First-principles data

1. α-cristobalite SiO2(101) with 4.9 single silanols per nm², band of the O-H stretch of hydrogen-bonded OH bonded to Si (one mode per cell) at the reacting site before the step O-HfCl3* + H2Se → O-HfCl2(SeH)* + HCl (earlier: HfCl4 binds at O-H and loses Cl as HCl), 1.6 nm² cell: HSE06-D3(BJ) (remark: such values missed their lab check in r2SCAN+rVV10) harm. freq. 3698 cm⁻¹